Simulation summary

Compound & Space group & Case & Theory & Remark & Adsorbate height h_N measured from the film's topmost atom [Å] & Shortest N(ads)–Pt interatomic distance [Å] \\
\hline
platinum & #225 & suspended (111)-oriented film, 0.68 nm in thickness,, 3 atomic planes, ordered array of 7.5 N adatoms per nm² on the upper surface & GGA-PBEsol & the adsorbed layer is unstable against desorbing as molecules & 1.06 & 1.93 \\